First-principles data

Calculations on Ba1 Ga2 La1 Pd2(11-20) (P-3m1, No. 164) (t_film = 4.5 Å) with DFT-PBEsol yield a mean distance to the nearest neighbour of 2.719 Å, a distance between the film's outermost nuclei of 3.144 Å and a shortest distance between two atoms of 2.547 Å.

With DFT-r2SCAN, we obtain for K1 Ni2 P2 Sb2(1 0 0) (Immm, No. 71) (t_film = 15.7 Å) a mean distance to the nearest neighbour of 2.439 Å, a distance between the film's outermost nuclei of 14.40 Å and a shortest distance between two atoms of 2.124 Å.

Calculations on Ga3 Mg1(1 1 1) (Pm-3m, No. 221) (t_film = 7.2 Å) with DFT-r2SCAN yield a mean distance to the nearest neighbour of 2.922 Å, a distance between the film's outermost nuclei of 4.940 Å and a shortest distance between two atoms of 2.919 Å.

With DFT-r2SCAN, we obtain for the (11-20) surface of V2CGe (R3m) (4.4 Å film) a mean distance to the nearest neighbour of 2.072 Å, a distance between the film's outermost nuclei of 3.127 Å and a shortest distance between two atoms of 1.883 Å.